Computed values

CoCu(100) surface in C2/m (d$_{slab}$ = 12.3 Å) was studied in DFT (PBE), where its DOS near E$_F$ (about ±0.2 eV) equals 0.893 states/eV per atom, its spin polarization around the Fermi energy equals -63.72 % and its maximum local spin moment equals 1.692 μ_B.

Within DFT (PBE), AsNbPTa(100) surface in Imm2 (d$_{slab}$ = 10.1 Å) is found to have a DOS near E$_F$ (about ±0.2 eV) of 0.476 states/eV per atom.

Within DFT (PBE), AgCo$_2$Ta in P4/mmm is found to have a DOS near E$_F$ (about ±0.4 eV) of 0.412 states/eV per atom.

A thin (0001)-oriented layer of Cd$_3$Th (t ≈ 10 Å, outermost Cd atoms replaced with Ag) was studied in DFT (PBEsol), where its work function φ equals 3.7 eV.

As$_2$In$_7$Sb$_5$ in R3m was studied in PET-OMat-S (machine-learned potential), where its compression modulus equals 39 GPa.

Within PET-OMat-S (machine-learned potential), $\mathrm{As_{S}}$ (site 2 of 3) in ordered PtS$_{1.5}$Te$_{0.5}$ in P3m1 (1 of 12 replaced) (remark: doubtful: it includes the strain energy of another functional's geometry) is found to have a substitutional energy of 0.1 eV.

Br$_3$CsI$_3$RbS in R3m was studied in DFT (PBEsol), where its directional harmonic mean hole mass ⟨1/m$_h$*⟩⁻¹ equals 0.839 m₀, its largest normal-mode wavenumber at the simulation cell's Brillouin-zone center equals 280.7 cm-1 and its Cs$_2$SBr$_3$I$_3$–Rb$_2$SBr$_3$I$_3$ mixing energy (R3m endmembers as reference) equals 0.338 meV per atom.

Cd substituting for Al (site 2 of 4) in TiTaAl4 in Amm2 (1 in 24) was studied in DFT (PBEsol), where its DOS near E$_F$ (about ±0.4 eV) equals 0.432 states/eV per atom.

Within r2SCAN meta-GGA, Al2InGa5As8 in Cm is found to have a formation energy of -0.5 eV/atom.

Within DFT-LDA, neutral $\mathrm{B_{i}}$ in HfN$_3$Ti$_2$ in P$\bar{3}$m1 (relative to the pure elements, supercell of 24 atoms) (remark: doubtful: it includes the strain energy of another functional's geometry) is found to have a defect formation energy of 4.2 eV.

Neutral $\mathrm{Ge_{i}}$ in Ge$_2$InSbSe$_5$ in P3m1 (36-atom host supercell) was studied in r2SCAN0 (remark: doubtful), where its total magnetic moment per cell equals 0.499 μ_B and its maximum local spin moment equals 0.076 μ_B.

CaCd$_2$Mg$_2$O$_6$Zn in Cm was studied in r2SCAN meta-GGA, where its formation energy equals -2.1 eV/atom.

Cd$_3$HgSTe$_3$ in R3m was studied in PET-OMat-S+D3(BJ) (machine-learned potential), where its V/N equals 32 Å³/atom.

tetragonal AsMn$_2$ in P4/nmm was studied in DFT (PBE), where its DOS near E$_F$ (about ±0.2 eV) equals 0.517 states/eV per atom, its spin polarization around the Fermi energy equals -43.77 % and its maximum local spin moment equals 2.957 μ_B. In experiments on AsMn2 (P4/nmm), the ordered moment is 3.5 μB (tetragonal, for Mn, 290 K, Mn II site).

InSe(010) surface in Pnnm (d$_{slab}$ = 16.6 Å) was studied in MACE-MPA-0+D3(BJ) (machine-learned potential), where its E$_{surf}$ equals 0.6 J m⁻².

Within DFT (PBE), rock-salt NY in Fm$\bar{3}$m is found to have an a of 4.906 Å. In experiments on NY (Fm-3m), a = 4.894 Å (B1).